Crystal; System; Theory; Remark; Forward reaction barrier [eV]; E_TS − E_FS [eV]; Energy change of the reaction (products minus reactants) [eV]
Si_3≡Si• near SiO2 on Si0.75Ge0.25(001) strained to the Si lattice; 0.8 Å into the Si0.75Ge0.25 from interface 2, total charge -1, reaction: Si-H → H in one of that atom's back bonds; DFT-r2SCAN; "one path at one site in one model; a carrier stays in the bands, so the reacting atoms have another charge; the same calculation in HSE06 missed its lab check"; 1.70; 0.27; 1.43